Calculated properties

A Hf atom (in Br2Hf; bonded to 2 Br, and to 3 O of the surface) of the adsorbed product of the step O-H* + O-HfBr3* → (O)2HfBr2* + HBr (earlier: HfBr4 binds at O-H and loses Br as HBr) on hydroxylated (-111) surface of monoclinic HfO2 with 2.3 terminal and 2.3 bridging OH groups per nm² (surface concentration Γ = 0.76 nm⁻²) was studied in HSE06 ΔSCF on r²SCAN+rVV10 geometries (remark: its lab check passed, but had no case like this; the product may have lower forms; less sure for a transition metal in a compound), where its core-level Hf 4f7/2 binding-energy shift (relative to the substrate's own line) equals -0.08 eV.